| Formula | System | Functional | Remark | Estimated outward kinetic energy Ek retained by SiBr after ejection by a recoil of 22.24 eV [eV] |
|---|---|---|---|---|
| clean Si(100)-p(2×2) buckled-dimer surface after addition of 0.8 HBr per nm² | recoil ejection of SiBr from the surface, COM kick to SiBr along the outward normal, 3 Si-Si bonds to slab, group's Si at depth 2.09 Å from topmost atom, A_cell = 1.18 nm², T = 0 K | r2SCAN molecular dynamics | not checked against measurements | 12.34 |